First-principles data

We ran HISS on O_i near the a-Al2O3/a-In3GaZn2O8 interface (2.5 Å into the amorphous In3GaZn2O8 from interface 2, bonded to 1 Ga + 2 In + 1 Zn at charge +1, bonded to 3 In + 1 Zn at charge -2) (remark: one site in one model; a metastable level in HSE06; not converged with the cell's size; the same calculation in HSE06 missed its lab check) and found that its Fermi level above the amorphous In3GaZn2O8 VBM at which charge states -1 and -2 have equal formation energy is 1.62 eV.

When O_i near the a-HfO2/a-In3GaZn2O8 interface (1.0 Å into the amorphous HfO2 from interface 1, bonded to 2 Hf + 1 O + 1 Zn at charge +2, bonded to 1 Hf + 1 In + 1 Zn at charge -2) is calculated with DFT (r2SCAN) (remark: one site in one model; the same calculation in HSE06 missed its lab check), the Fermi level above the amorphous In3GaZn2O8 VBM at which charge states 0 and -2 have equal formation energy is 0.63 eV.